Calculated properties

compound, symmetry, case, theory, remark, result
bare Mo(110), -, "reaction Mo(CO)6 → Mo(CO)5* + CO* at a full inhibitor layer of butanal (bound by butanal → C4H7O* + ½ H2; 5.9 per nm²), less one molecule per cell,, 1.54 nm² cell, gas at 10 Pa", transition-state theory on rev-vdW-DF2//r²SCAN+rVV10, not checked against measurements; with estimated vibrations, kB T² d ln k/dT for the reaction from the adsorbed state at 250 °C 1.81 eV; log10(k/s⁻¹) from the adsorbed state at 250 °C -8.5; log10 of the backward rate constant (s⁻¹) at 250 °C -7.0; log10 of the reaction probability per surface collision at 250 °C -23.0
CaF2, Fm-3m, interstitial W, DD-RSH-CAM, a lower state may be missing; this method missed its lab check on levels, "E_ZPL (electron capture, initial charge +4) 6.93 eV; Franck–Condon shift for electron capture at charge +4 1.73 eV; ⟨ħω⟩ (e⁻ capture, initial q = +4) 64 meV; lower-bound Huang-Rhys factor for capture of an electron by the defect with charge +4 27.2; classical barrier for nonradiative electron capture in the +4 charge state 3.89 eV; PL band maximum ħω_max for radiative capture of a CBM electron in charge state +4 5.19 eV"